{"compound": "an adlayer of NH2 on Al/Ru-terminated RuAl(110)", "system": "1.01 nm² cell", "method": "r2SCAN+rVV10//rev-vdW-DF2", "remark": "not checked against measurements; lies above a mixture of thinner and denser layers in rev-vdW-DF2; the slab's lower magnetic state isn't used", "average formation energy per adsorbate at a coverage of 12.8 nm⁻², relative to gas-phase NH3 and H2 [eV]": -0.25}
{"compound": "RhCp-covered Rh (100) surface", "system": "in-plane cell area 1.82 nm²", "method": "RPBE//rev-vdW-DF2", "remark": "not checked against measurements", "mean reaction energy per adsorbate for forming the adlayer from Rh(s), CH4(g) and H2(g), at 5.5 nm⁻² [eV]": 7.49}
{"compound": "an adlayer of HfCp on Hf/N-terminated HfN(100)", "system": "1.54 nm² cell", "method": "optB88-vdW//rev-vdW-DF2", "remark": "not checked against measurements", "mean reaction energy per adsorbate for forming the adlayer from Hf(s), CH4(g) and H2(g), at 0.6 nm⁻² [eV]": 5.04, "mean reaction energy per adsorbate for forming the adlayer from Hf(s), CH4(g) and H2(g), at 2.6 nm⁻² [eV]": 3.81, "mean reaction energy per adsorbate for forming the adlayer from Hf(s), CH4(g) and H2(g), at 3.9 nm⁻² [eV]": 4.07, "mean reaction energy per adsorbate for forming the adlayer from Hf(s), CH4(g) and H2(g), at 4.5 nm⁻² [eV]": 4.29, "mean reaction energy per adsorbate for forming the adlayer from Hf(s), CH4(g) and H2(g), at 5.2 nm⁻² [eV]": 4.63}
{"compound": "adlayer of atomic C on Al/Cu-terminated θ-CuAl2(101)", "system": "in-plane cell area 1.41 nm²", "method": "rev-vdW-DF2", "remark": "not checked against measurements; the surface itself rearranges", "average formation energy per adsorbate at a coverage of 0.7 nm⁻², relative to gas-phase CH4 and H2 [eV]": 2.19}
{"compound": "adlayer of ZrCp on Al-terminated D023-ZrAl3(110)", "system": "in-plane cell area 2.45 nm²", "method": "RPBE//rev-vdW-DF2", "remark": "not checked against measurements; a forced packing, past saturation", "mean reaction energy per adsorbate for forming the adlayer from Zr(s), CH4(g) and H2(g), at 4.9 nm⁻² [eV]": 6.26}
{"compound": "an adlayer of CH on Ir(100)", "system": "1.19 nm² cell", "method": "rev-vdW-DF2", "average formation energy per adsorbate at a coverage of 0.8 nm⁻², relative to gas-phase CH4 and H2 [eV]": 0.16, "average formation energy per adsorbate at a coverage of 3.4 nm⁻², relative to gas-phase CH4 and H2 [eV]": 0.16, "average formation energy per adsorbate at a coverage of 5.0 nm⁻², relative to gas-phase CH4 and H2 [eV]": 0.24, "average formation energy per adsorbate at a coverage of 6.7 nm⁻², relative to gas-phase CH4 and H2 [eV]": 0.29, "average formation energy per adsorbate at a coverage of 7.6 nm⁻², relative to gas-phase CH4 and H2 [eV]": 0.42, "average formation energy per adsorbate at a coverage of 8.4 nm⁻², relative to gas-phase CH4 and H2 [eV]": 0.52}
{"compound": "an adlayer of atomic F on Al-terminated NiAl(100)", "system": "1.0 nm² cell", "method": "optB88-vdW//rev-vdW-DF2", "remark": "not checked against measurements", "average formation energy per adsorbate at a coverage of 16.1 nm⁻², relative to gas-phase F2 [eV]": -4.63}
{"compound": "η2-CuAl(001) (Al/Cu-terminated, axes b < c < a) with a NH2 adlayer", "system": "in-plane cell area 1.23 nm²", "method": "optB88-vdW//rev-vdW-DF2", "remark": "not checked against measurements; at best metastable in rev-vdW-DF2; may be far too high, as forms that rebuild the surface were set aside", "average formation energy per adsorbate at a coverage of 12.2 nm⁻², relative to gas-phase NH3 and H2 [eV]": -0.55}
{"compound": "adlayer of MoCp on Si-terminated Mo5Si3(110)", "system": "in-plane cell area 1.01 nm²", "method": "RPBE//rev-vdW-DF2", "remark": "not checked against measurements", "mean reaction energy per adsorbate for forming the adlayer from Mo(s), CH4(g) and H2(g), at 1.0 nm⁻² [eV]": 5.43, "mean reaction energy per adsorbate for forming the adlayer from Mo(s), CH4(g) and H2(g), at 2.0 nm⁻² [eV]": 5.62, "mean reaction energy per adsorbate for forming the adlayer from Mo(s), CH4(g) and H2(g), at 3.0 nm⁻² [eV]": 5.99, "mean reaction energy per adsorbate for forming the adlayer from Mo(s), CH4(g) and H2(g), at 4.0 nm⁻² [eV]": 6.53}
{"compound": "CH3O adlayer on the Co/Si-terminated CoSi2(110) surface", "system": "in-plane cell area 1.21 nm²", "method": "optB88-vdW//rev-vdW-DF2", "remark": "not checked against measurements; the surface itself rearranges; at best metastable in rev-vdW-DF2; may be far too high, as forms that rebuild the surface were set aside", "integral formation energy per adsorbate at 13.2 nm⁻² coverage, vs. CH4(g), H2O(g) and H2(g) [eV]": 0.76}
{"compound": "an adlayer of Cp on Al-terminated Ni2Al3(10-11)", "system": "1.21 nm² cell", "method": "r2SCAN+rVV10//rev-vdW-DF2", "remark": "not checked against measurements; a forced packing, past saturation", "average formation energy per adsorbate at a coverage of 5.8 nm⁻², relative to gas-phase CH4 and H2 [eV]": 6.74}